DFT results

compound	space group	theory	ε(0)
Mg4SSe3	P-6m2	PBEsol	13.9